Simulation summary

[HSE06 (partly with r2SCAN force constants) + T-matrix] c-silicon, substitutional selenium (SeSi), in the q = +2 charge state (remark: not checked against measurements; from a small supercell, whose images affect the defect strongly): phonon-scattering resonance frequency f_res = 7.1 THz
[r2SCAN + T-matrix] 3C-SiC in F-43m, Be on C's site, neutral, 2 unpaired electrons (remark: not checked against measurements; leaves out scattering by the defect's spin or reorientation): phonon-scattering resonance frequency f_res = 4.5 THz
[PBEsol (partly with r2SCAN force constants) + T-matrix] C in Fd-3m, interstitial Mo, neutral (remark: not checked against measurements; from a small supercell, whose images affect the defect strongly): phonon-scattering resonance frequency f_res = 6.9 THz
[PBEsol (partly with r2SCAN force constants) + T-matrix] BN in F-43m, Ge on B's site, charge +1 (remark: not checked against measurements; the defect's scattering is probably a little low; a weak resonance can come from the cell's size; from a small supercell, whose images affect the defect strongly): phonon-scattering resonance frequency f_res = 7.4 THz
[PBEsol (partly with r2SCAN force constants) + T-matrix] α-aluminium oxide, antimony incorporated on the aluminum sublattice (SbAl), electrically neutral (remark: not checked against measurements): phonon-scattering resonance frequency f_res = 3.6 THz
[r2SCAN + T-matrix] cubic boron arsenide, magnesium incorporated on the boron sublattice (MgB), in the q = -1 charge state (remark: not checked against measurements): phonon-scattering resonance frequency f_res = 3.2 THz
[r2SCAN + T-matrix] indium gallium zinc oxide in R3m, antimony incorporated on the indium sublattice (SbIn), ordered approximant, net defect charge +2 e (remark: not checked against measurements; the defect's scattering is probably a little low; a weak resonance can come from the cell's size; the real, disordered material conducts heat much less well): phonon-scattering resonance frequency f_res = 2.5 THz
[r2SCAN + T-matrix] diamond-cubic germanium, substitutional rhodium (RhGe), in the q = -1 charge state (remark: not checked against measurements; rough, as its electronic state depends on the k-points): phonon-scattering resonance frequency f_res = 1.0 THz
[HSE06 (partly with r2SCAN force constants) + T-matrix] wurtzite aluminum nitride, bromine incorporated on the nitrogen sublattice (BrN), in the q = +2 charge state (remark: not checked against measurements; the defect's scattering is probably a little low; a weak resonance can come from the cell's size): phonon-scattering resonance frequency f_res = 4.1 THz
[PBEsol (partly with r2SCAN force constants) + T-matrix] zincblende boron phosphide, zirconium incorporated on the boron sublattice (ZrB), relaxed off-site Zr configuration, +1 charge state (remark: not checked against measurements; from a small supercell, whose images affect the defect strongly): phonon-scattering resonance frequency f_res = 3.9 THz
[HSE06 (partly with r2SCAN force constants) + T-matrix] MgO in Fm-3m, As on O's site, charge -1 (remark: not checked against measurements; the defect's scattering is probably a little low; a weak resonance can come from the cell's size): phonon-scattering resonance frequency f_res = 4.6 THz
[HSE06 (partly with r2SCAN force constants) + T-matrix] zinc-blende GeSi in F-43m, Er on Si's site, ordered model, charge +1, Er relaxed off the site (remark: not checked against measurements; rough, as its electronic state depends on the k-points; the real, disordered material conducts heat much less well): phonon-scattering resonance frequency f_res = 1.2 THz
[PBEsol (partly with r2SCAN force constants) + T-matrix] zincblende aluminum arsenide, nickel at an interstitial site (Ni(i)), electrically neutral (remark: not checked against measurements; rough, as an atom is too loosely held to be harmonic): phonon-scattering resonance frequency f_res = 1.5 THz